Formula  Case  Method  Remark  Result
a-SiO2 (4.1 OH/nm²)  inhibitor layer of butyltrihydroxysilane (bound by Si(nBu)(OH)3 + H* → SiC4H11O2* + H2O), 1.45 nm² of surface per supercell  optB88-vdW//r2SCAN+rVV10  r2SCAN+rVV10 missed its lab check on layers' densities and losses; one patch of a glass that a learned potential made; the slab has a lower form  coverage-dependent reaction energy per added molecule (0 to 0.7 molecules per nm²) -1.16 eV; coverage-dependent reaction energy per added molecule (0.7 to 1.4 molecules per nm²) -0.95 eV; coverage-dependent reaction energy per added molecule (1.4 to 2.1 molecules per nm²) -0.95 eV; coverage-dependent reaction energy per added molecule (2.1 to 2.8 molecules per nm²) -0.93 eV; coverage-dependent reaction energy per added molecule (2.8 to 3.4 molecules per nm²) -0.55 eV
hcp Ru(0001) / L12 Al3Lu(111) junction  stack given from the bottom upwards, 13:3 matched surface cells, coherency strain up to 2.3%, azimuthal misorientation 16° between successive crystals' close-packed rows  GGA-PBEsol  the same calculation in r2SCAN missed its lab check; an idealized interface  Wa for Al3Lu over Ru 4.10 J/m^2